DFT results

CCSD(T)//PBE0-D3(BJ) run on gas-phase reaction SiCl3(NHEt) → SiCl3(NH2) + C2H4 (remark: not checked against measurements) finished: one-step activation enthalpy at 298 K = 309.9 kJ mol⁻¹
PBE0-D3(BJ)//ωB97X-D3(BJ) run on gas-phase reaction CH3CH2SH + cyclo[NHSiH2NHSiH2] → CH3CH2SSiH2NHSiH2NH2, second reactant: a molecular model of a silazane ring of two Si; surface modeled: silicon nitride (remark: not checked against measurements; a structure keeps a stray imaginary mode) finished: ΔH‡ (298 K, singlet path, vs. separated reactants) = 68.2 kJ mol⁻¹
PBE0-D3(BJ) run on gas-phase reaction SiH2(NEt2)2 + HF → SiH2F(NEt2) + HNEt2 (remark: not checked against measurements; the barrier from the reactants' complex may be much higher) finished: enthalpy of activation at 298 K (one step, relative to separated reactants) = 2.4 kJ mol⁻¹, ΔS^‡ of the elementary step at 298 K and 1 bar, vs. separated reactants = -158 J/(mol K)
CCSD(T)//PBE0-D3(BJ) run on gas-phase reaction PH2(tBu) + NH3 → PH2(NH2) + isobutane (remark: not checked against measurements; the barrier from the reactants' complex may be much higher) finished: enthalpy of activation at 298 K (one step, relative to separated reactants) = 290.4 kJ mol⁻¹